Q: What does PET-OMAD-S (machine-learned potential) give for In4GaSb5 (#44) (+2.4% isotropic strain within the (001) plane)?
A: The V/N is 33.9 Å³/atom.